First-principles data

* ZnInGaO₄ (R3m, #160), Ce_Ga defect, ordered host, defect charge +1, defect density 1E20/cm³, carrier scattering of phonons omitted, direction-averaged: HSE06 (partly with r2SCAN force constants) + T-matrix and Boltzmann transport (remark: the same calculation in r2SCAN missed its lab check on dopants that give free carriers; the defect's scattering is probably a little low; the real, disordered material conducts heat much less well) lattice thermal conductivity at 300 K (free paths limited by boundaries to 20 nm) 4.97 W/(m K), lattice thermal conductivity at 300 K (free paths limited by boundaries to 100 nm) 8.23 W/(m K), lattice thermal conductivity at 300 K (free paths limited by boundaries to 1000 nm) 13.6 W/(m K)
* amorphous In-Ga oxide (In:Ga = 1:5), Ga atom (bonded to 4 O; 3.41 Å from the defect) at an O vacancy with two H 3.9 and 4.1 Å away (charge 0; as two H on metals; the missing O was bonded to 3 Ga; the metals nearest to the vacant site are Ga at 2.1 Å, Ga at 2.1 Å, Ga at 2.8 Å, Ga at 2.9 Å and Ga at 2.9 Å): LAK on r2SCAN geometries (remark: such values missed their lab check; a learned potential made the glass; includes a lasting rearrangement of the glass) quadrupole coupling C_Q of ⁷¹Ga -23.5 MHz